Computed values

formula & symmetry & method & formation energy [eV per atom] \\
\hline
Ba2PtZn3Ge4 & P-4m2 & r²SCAN & -0.5 \\
trigonal NaHgUBr6 & P-31c & r2SCAN+rVV10 & -1.3 \\
orthorhombic Li2YbSnO4 & Imm2 & r²SCAN & -2.3 \\
Rb3KNp2Se6 & C2/m & r2SCAN+rVV10 & -1.6 \\
monoclinic LiSrGaP2 & C2/m & r²SCAN & -0.9 \\
cubic Sr12Cu6In & Im-3 & r²SCAN & -0.1 \\
tetragonal Th3Ge2 & P4/mbm & r²SCAN & -0.7 \\
tetragonal Ba4IrAu & I4/mcm & r²SCAN & -0.4 \\
monoclinic C15H15IN2O4 & Cc & r2SCAN+rVV10 & -0.2 \\
hexagonal YCo2Ga3 & P6/mmm & r²SCAN & -0.4 \\
Y2UPuO8 & Pmmm & r2SCAN+U & -3.7 \\
monoclinic Rb2Na2OsO6 & C2/m & r²SCAN & -1.5 \\
trigonal Ba3Cu2Zn2Sb4 & P-3m1 & r2SCAN+rVV10 & -0.7 \\
orthorhombic Ba2MgIr2Ga & Ibam & r²SCAN & -0.4 \\
orthorhombic Ca3InH2 & Cmcm & r²SCAN & -0.6 \\
triclinic C15H9I2N & P-1 & r2SCAN+rVV10 & 0.1 \\
tetragonal Ga6Al & P4/mmm & r²SCAN & 0.1 \\
orthorhombic Ba2Mg & Pnma & r²SCAN & 0.0 \\
monoclinic KCa2BiCl8 & P2/m & r2SCAN+rVV10 & -2.2 \\
orthorhombic Ga2GeS4 & Cccm & r²SCAN & -0.5 \\
monoclinic RbCrMoF6 & C2/c & r2SCAN+U & -2.8 \\
HfTi3Nb & P-1 & r²SCAN & 0.1 \\
hexagonal BaCu2Ga3 & P6/mmm & r²SCAN & -0.3 \\
rhombohedral Rb4Y3PuSe8 & R-3m & r2SCAN+rVV10 & -2.0 \\
tetragonal Sr2Ca2Bi2Se & I4/mmm & r2SCAN+rVV10 & -1.4 \\
hexagonal Sc4Ni2Al & P63/mmc & r²SCAN & -0.3 \\
perovskite CaRhO3 & - & r²SCAN & -1.9 \\
tetragonal TiPdZn & I4mm & r²SCAN & -0.5 \\
rhombohedral Sr2AgRuO6 & R3 & r²SCAN & -1.7 \\
Tl2AtBr & R-3m & r2SCAN+rVV10 & -0.7 \\
orthorhombic CaYCu3 & Cmcm & r²SCAN & -0.2 \\
monoclinic K2Na2Gd4Nb2O13 & C2/c & r²SCAN & -3.1 \\